First-principles data

CHOH* fragmentation step giving CH* + OH* on an Mo(110) slab by optB88-vdW//rev-vdW-DF2 (remark: not checked against measurements) -> reaction energy (each species adsorbed separately) -2.26 eV
conversion of surface-bound cyclo[C(CHCH)CHCHCHCHCH] to cyclo[C(CHC)CHCHCHCHCH] by O adatoms, with OH* as co-product, on Ru(0001) by r²SCAN+rVV10//rev-vdW-DF2 (remark: not checked against measurements) -> reaction energy (each species adsorbed separately) 0.50 eV